[r²SCAN] wurtzite-derived Mg2PN3, -0.5% uniaxial strain parallel to [001]: strain-induced change in total energy = 0.129 meV/atom, σ (uniaxial, tension positive) = -0.771 GPa
[vdW-DF-cx] TiSiC2 [P63mc]: electron effective mass = 0.36 mₑ
[PET-MAD-S 1.6 (machine-learned potential)] Hf2ScCu3Al6 intermetallic [C2/m]: formation energy = -0.38 eV/atom
[GGA-PBEsol] WNbMo4 intermetallic [P-3m1]: atomic volume = 15.7 A^3/atom
[r²SCAN] TeSe3O [P1] (remark: without LO-TO splitting): ω_max(Γ) = 686 cm⁻¹
[OFR2] iron silicide (FeSi2) [Fm-3m]: theoretical bandgap = 0.00 eV; vs experiment: FeSi2 (Cmce): band gap = 0.87 eV (direct, optical absorption)
[GGA-PBEsol] lithium aluminum carbide (LiAlC) [F-43m]: compression modulus = 134 GPa
[GGA-PBEsol] V3CN2 [Amm2]: density of electronic states g(E) within roughly 0.2 eV on either side of the Fermi level = 0.288 states/eV per atom, G_VRH = 158.9 GPa, VRH Young's modulus = 404.6 GPa, unscreened plasma energy averaged over polarisation directions = 3.343 eV, direction-averaged ρλ = 16.92 10⁻¹⁶ Ω m², Poisson's ratio from the Hill-averaged bulk and shear moduli = 0.273
[r²SCAN] K2ThCu2S4 [C2/m], at 6 GPa: atomic volume = 20.8 A^3/atom
[PET-OMat-S (machine-learned potential)] Mg2Rh3In [Cmmm], -1.5% uniaxial strain along [100]: strain-induced change in total energy = 1.904 meV/atom, σ (uniaxial, tension positive) = -2.559 GPa
[GW (G₀W₀@r2SCAN)] BaPtAs2O8 [C2/m]: theoretical bandgap = 3.76 eV
[GGA-PBEsol] lanthanum yttrium gallium germanide (LaYGa2Ge2) [P-3m1]: lowest optical phonon frequency at Γ (imaginary shown as negative) = -49.54 cm⁻¹